| formula | symmetry | system | method | remark | result |
|---|---|---|---|---|---|
| Ag6ZnSn2 | Immm | - | DFT (r2SCAN) | - | electronic DOS in a window of about ±0.2 eV centered on the Fermi energy 0.310 states/eV per atom |
| NbRu5Al4 | P4/mmm | (110) surface, 4.3 Å film | DFT (r2SCAN) | - | mean nearest-neighbour (NN) spacing 2.553 Å; distance between the top and bottom atomic planes of the slab 2.351 Å; separation of the closest pair of atoms 2.532 Å |
| Sr<sub>2</sub>RhCuO<sub>6</sub> | - | slab model of the (100) surface, thickness ~10 Å, N replacing the outermost O atoms | hybrid DFT (HSE06) | doubtful | theoretical bandgap energy 0.69 eV |
| Al5PAsSb3 | Imm2 | - | DFT (PBEsol) | - | average volume per atom 25.9 A^3/atom |
| Cu2HgSiSe2Te2 | Fmm2 | - | PET-MAD-S 1.6 (machine-learned potential) | - | G<sub>VRH</sub> 23.04 GPa; aggregate Young's modulus Y (VRH) 60.92 GPa; ω<sub>max</sub>(Γ) of the simulation cell 369.4 1/cm; polycrystalline Poisson's ratio ν (Hill average) 0.322; polycrystalline longitudinal elastic wave velocity v<sub>l</sub> 3.733 km/s; polycrystalline transverse sound velocity 1.912 km/s |
| HoCuPb | P6<sub>3</sub>mc, no. 186 | - | TM | - | electronic DOS in a window of about ±0.2 eV centered on the Fermi energy 1.902 states/eV per atom; spin polarisation of the electronic states near the Fermi level -83.42 %; maximum local spin moment 3.577 μ_B |
| Mo<sub>2</sub>Al | P-3m1, no. 164 | - | hybrid DFT (HSE06) | - | theoretical bandgap energy 0.00 eV |
| (110)-oriented Fe<sub>4</sub>ZnGa surface | C2/m, no. 12 | 7.0 Å thin film | r2SCAN+SOC | - | electronic DOS in a window of about ±0.2 eV centered on the Fermi energy 0.569 states/eV per atom; maximum local spin moment 2.705 μ_B; maximum absolute local orbital moment 0.047 μ_B |